Calculated properties

DFT (r2SCAN) run on Ta at the [11̄0] Σ11 (113) symmetric tilt grain boundary in bcc Mo, solute on the Mo site 3.1 Å away from the interface plane, boundary area of 0.99 nm² per solute atom (remark: this method missed its lab check) finished: E_seg relative to a substitutional site in bulk Mo (negative if bound) = 0.02 eV